Simulation summary

* LaCuO3 (space group R-3c), Pb substituting for Cu, 1 in 8: BEEF-vdW electronic density of states near the Fermi level (within about 0.4 eV) 0.280 states/eV per atom
* ordered In0.8Ga0.2As(100) slab (space group I-4), 9.5 Å thick layer: MS0 (remark: doubtful: it includes the strain energy of another functional's geometry) E_surf 0.8 J m⁻²
* TaNbMo2C3 (space group R3m), neutral V_C defect (next to 3 Mo and 3 Nb), 28-atom host supercell, chemical potentials taken from the elemental phases: MACE-MPA-0 (machine-learned potential) energy of formation -0.5 eV
* TiNb4WC4 (space group P-1): HSE06 electronic density of states near the Fermi level (within about 0.4 eV) 0.311 states/eV per atom
* Mo2RuTe4 (space group P-1), (001) surface, 14.1 Å film: r2SCAN CBM depth below vacuum 4.7 eV
* ScIn2CrO6 (space group R3), Sn_Cr defect, 1 in every 4 substituted: TASK total magnetization of the cell 9.92 μ_B, maximum local spin moment 3.215 μ_B
* Sc3Pd2Cu (space group P4/mmm), (110) surface, 4.6 Å film: SevenNet-l3i5 (machine-learned potential) E_surf 0.8 J m⁻²
* La4Pd3PtSi4 (space group C2): r2SCAN average bond length from Pd to its 3 closest atoms 2.467 Å, average bond length from Pt to its 3 closest atoms 2.429 Å
* CoCuAl6 (space group Pmmm), neutral Cu_Co defect, 32-atom host supercell, chemical potentials taken from the elemental phases: TM (remark: doubtful: it includes the strain energy of another functional's geometry) energy of formation 0.7 eV
* AsSe2 (space group C2/m), two-dimensional structure, 3 layers thick: HSE06+D3 theoretical smallest direct gap 1.589 eV
* CaCu6Si2 (space group P4/mmm), neutral Ca_Si defect, 36-atom host supercell, chemical potentials taken from the elemental phases: r2SCAN (remark: doubtful) energy of formation 3.3 eV
* Sc2Ir3Ga (space group P-3m1), (10-10) surface, 7.6 Å film: r2SCAN+SOC (remark: doubtful: it includes the strain energy of another functional's geometry) E_surf 2.2 J m⁻²
* MnFe3Ni (space group I4mm): r2SCAN (remark: doubtful) volume per atom 12 Å3/atom
* Ca2HfIr3 (space group P63/mmc), neutral Hf_Ir defect, 36-atom host supercell: HSE12 electronic density of states near the Fermi level (within about 0.4 eV) 0.409 states/eV per atom
* Ni5Si (space group P-62m), Mn_Ni defect (next to 9 Ni and 3 Si), 1 in every 30 substituted: HISS electronic density of states near the Fermi level (within about 0.4 eV) 0.236 states/eV per atom, spin polarization near the Fermi level -2.29 %, maximum local spin moment 4.007 μ_B
* CaCuBi(110) slab (space group F-43m), 9.3 Å thick layer: HSE06 (remark: doubtful: it includes the strain energy of another functional's geometry) E_surf 0.7 J m⁻²
* RuPtNiAl3 (space group P4mm), Pb substituting for Pt, 1 in 4: PET-OMat-S (machine-learned potential) substitution energy 4.5 eV
* Nb5Si3 (space group P63/mcm), Na_Nb defect (8-fold site), 1 in every 20 substituted: SCAN+rVV10 electronic density of states near the Fermi level (within about 0.4 eV) 0.642 states/eV per atom
* Ti2InN (space group R-3m), (11-20) surface, 6.1 Å film: LDA work function φ 3.4 eV
* HfPdCu, thin (110)-oriented layer, slab thickness of about 7 Å: PBEsol a-axis lattice constant 4.726 Å, cell parameter along the b axis 8.373 Å, avg. NN distance rNN 2.661 Å, separation of the outermost nuclei along the surface normal 4.739 Å
* Rh3Al (space group I4/mmm): PBEsol electronic density of states near the Fermi level (within about 0.2 eV) 0.846 states/eV per atom, average Fermi velocity 2.217 10⁵ m/s
* Sr2Pd2In3(001) slab (space group C2/m), 7.0 Å thick layer: r2SCAN (remark: doubtful) electronic density of states near the Fermi level (within about 0.2 eV) 0.770 states/eV per atom
* SrYF5 (space group C2/c), Cl_F defect (2-fold site), 1 in every 20 substituted: HSE06 theoretical max. energy gap near EF 8.304 eV, theoretical E_gap (HOMO-LUMO) 8.304 eV
* Sr2Au2Al (space group Fdd2): r2SCAN+rVV10 electronic density of states near the Fermi level (within about 0.4 eV) 0.551 states/eV per atom
* Ti3W(001) slab (space group Cmcm), 6.6 Å thick layer: vdW-DF-cx (remark: doubtful: it includes the strain energy of another functional's geometry) E_surf 2.4 J m⁻²
* CaAl2O4 (space group P21/m), Pt_Al defect (site 2 of 2), 6.25% Pt doping: r2SCAN+D3(BJ) total magnetization of the cell 1 μ_B, maximum local spin moment 0.544 μ_B
* VH4O2ICl (space group Cm): PBEsol (remark: not the ground state; doubtful: the cell and its end members may not have kept one structure) ΔE_mix vs. C2/m VH4O2Cl2 and C2/m VH4O2I2 21.05 meV per atom
* HfN, thin (11-20)-oriented layer, slab thickness of about 8 Å: r2SCAN electronic density of states near the Fermi level (within about 0.2 eV) 0.288 states/eV per atom
* HfVSe4 (space group P21/m): HSE06+D3(BJ) (remark: doubtful: the cells may be in different spin or electronic states, so their differences needn't come from the stated change) spin polarization near the Fermi level 47.32 %, maximum local spin moment 1.587 μ_B
* Cd4SnSe5(100) slab (space group I4/mmm), 8.0 Å thick layer: r2SCAN+rVV10 E_surf 0.5 J m⁻²
* Sr2SeI2 (space group C2/m): DD-r2SCANH theoretical VBM–CBM gap 4.8 eV
* AgCuIn4 (space group Fmmm), neutral Cu vacancy, 24-atom cell: r2SCAN mean outward NN displacement Δr around the defect -0.047 Å, maximum change in position of a host atom 0.082 Å